First-principles data

| Crystal | Case | Functional | Remark | IR intensity per cell summed over both in-plane directions [km/mol] |
|---|---|---|---|---|
| α-cristobalite SiO2(101) with 4.9 single silanols per nm² | band of the torsion of OH bonded to Si (the lower in wavenumber of 2 such; one mode per cell) at the reacting site after the step O-H* + SiMe3(NEt2) → O-SiMe2(NEt2)* + CH4, 1.6 nm² cell | DFT-PBEsol | not checked against measurements; the product may have lower forms; less sure, as it couples to atoms that were held; rough, from few k-points | 140 |